Calculated properties

crystal	symmetry	system	method	remark	result
(11-20)-oriented Co2 Fe1 Ni1 surface	No. 160	6.2 Å thick film	PBEsol	-	density of states within about 0.2 eV of the Fermi level 1.156 states/eV per atom; spin polarisation near the Fermi level -69.74 %; largest spin moment on one atom 2.940 μB
(111)-oriented B1 Bi2 Pd6 surface	No. 225	9.6 Å thick film	vdW-DF	doubtful	density of states within about 0.2 eV of the Fermi level 0.491 states/eV per atom
(11-20)-oriented As2 Pt1 Rb4 surface	No. 166	14.5 Å thick film	MS-B86bl	-	density of states within about 0.2 eV of the Fermi level 1.009 states/eV per atom
(100)-oriented Co3 W1 surface	No. 139	5.3 Å thick film	r²SCAN	doubtful	density of states within about 0.2 eV of the Fermi level 0.811 states/eV per atom; spin polarisation near the Fermi level -25.61 %; largest spin moment on one atom 1.878 μB
(10-10)-oriented Mn3 Si1 Ti2 surface	No. 194	12.2 Å thick film	PBEsol	-	density of states within about 0.2 eV of the Fermi level 1.149 states/eV per atom; spin polarisation near the Fermi level 11.49 %; largest spin moment on one atom 3.140 μB
Sc2Ru3Al	Cmmm	-	MS-B86bl	-	density of states within about 0.2 eV of the Fermi level 0.813 states/eV per atom
(0001)-oriented Co4 Rh1 surface	No. 166	10.1 Å thick film	PBEsol	-	density of states within about 0.2 eV of the Fermi level 1.148 states/eV per atom; spin polarisation near the Fermi level -26.87 %; largest spin moment on one atom 1.803 μB
(100)-oriented Co1 Cu5 Ni4 surface	No. 12	12.4 Å thick film	HSE06	-	density of states within about 0.2 eV of the Fermi level 0.226 states/eV per atom; spin polarisation near the Fermi level 8.63 %; largest spin moment on one atom 2.005 μB
Fe2Co3Pt4	C2/m	-	LDA	-	density of states within about 0.2 eV of the Fermi level 0.993 states/eV per atom; spin polarisation near the Fermi level -46.35 %; largest spin moment on one atom 2.798 μB
(111)-oriented B1 Nb2 Ru6 surface	No. 225	18.2 Å thick film	WC	-	density of states within about 0.2 eV of the Fermi level 0.936 states/eV per atom
Au5 Bi4 Cu1	No. 79	-	HISS	-	density of states within about 0.2 eV of the Fermi level 0.376 states/eV per atom
Ba1 Bi2 Zn2	No. 164	-	HSE06	-	density of states within about 0.2 eV of the Fermi level 0.047 states/eV per atom
Nb2CN	P3m1	-	r2SCAN+SOC	-	density of states within about 0.2 eV of the Fermi level 0.353 states/eV per atom
(101)-oriented Mg1 Ti1 surface	No. 129	8.2 Å thick film	r2SCAN+rVV10	-	density of states within about 0.2 eV of the Fermi level 0.874 states/eV per atom
TiTa	P4/nmm	(100) surface, 14.7 Å film	r2SCAN+SOC	-	density of states within about 0.2 eV of the Fermi level 1.503 states/eV per atom
(100)-oriented Mo1 Ni2 Pt1 surface	No. 119	3.6 Å thick film	PBEsol	-	density of states within about 0.2 eV of the Fermi level 1.326 states/eV per atom
Al4 Ta2 Zr1	No. 139	-	r²SCAN	-	density of states within about 0.2 eV of the Fermi level 0.293 states/eV per atom
Al2 Ba3 Sn2	-	(100) thin film, approximately 11 Å thick, with Cd on the outermost Al sites	HSE06	-	density of states within about 0.2 eV of the Fermi level 0.616 states/eV per atom
(001)-oriented In1 N1 Sc2 surface	No. 63	11.2 Å thick film	HSE12	-	density of states within about 0.2 eV of the Fermi level 0.352 states/eV per atom
Ba1 In1 Pd1	No. 12	-	LDA	-	density of states within about 0.2 eV of the Fermi level 0.669 states/eV per atom
(010)-oriented Cr1 V11 surface	No. 65	12.5 Å thick film	HSEsol	-	density of states within about 0.2 eV of the Fermi level 1.138 states/eV per atom
(001)-oriented Mo1 Nb2 surface	No. 139	4.9 Å thick film	MS-B86bl	-	density of states within about 0.2 eV of the Fermi level 0.764 states/eV per atom
(100)-oriented Ni1 Se1 surface	No. 136	9.6 Å thick film	LDA	-	density of states within about 0.2 eV of the Fermi level 1.001 states/eV per atom
(110)-oriented B2 GdCu surface	-	9.7 Å thick film	r²SCAN	-	density of states within about 0.2 eV of the Fermi level 0.874 states/eV per atom; spin polarisation near the Fermi level 11.60 %; largest spin moment on one atom 7.253 μB
(10-10)-oriented Pd6 Sb2 Sn1 surface	No. 189	6.4 Å thick film	WC	-	density of states within about 0.2 eV of the Fermi level 0.525 states/eV per atom
(10-11)-oriented Bi1 O12 Sc6 surface	No. 148	11.9 Å thick film	HSE06	-	density of states within about 0.2 eV of the Fermi level 0.247 states/eV per atom
Ga2 Mn1 Ni3	No. 164	-	PBEsol+SOC	-	density of states within about 0.2 eV of the Fermi level 0.593 states/eV per atom; largest spin moment on one atom 3.262 μB; largest orbital moment on one atom, in size 0.014 μB
Ba1 O5 Rh1 Sr2	No. 71	-	optPBE-vdW	-	density of states within about 0.2 eV of the Fermi level 0.519 states/eV per atom; largest spin moment on one atom 0.000 μB
monoclinic WP2	-	-	PBEsol	-	density of states within about 0.2 eV of the Fermi level 0.275 states/eV per atom
(100)-oriented Ag1 Ba1 Mg1 surface	No. 139	9.4 Å thick film	PBEsol+D3(BJ)	doubtful	density of states within about 0.2 eV of the Fermi level 0.666 states/eV per atom
CaSc2Pt3	P4/mmm	-	r2SCAN+SOC	-	density of states within about 0.2 eV of the Fermi level 0.522 states/eV per atom
(110)-oriented body-centered tetragonal Ga surface	-	6.0 Å thick film	PBEsol	doubtful	density of states within about 0.2 eV of the Fermi level 0.441 states/eV per atom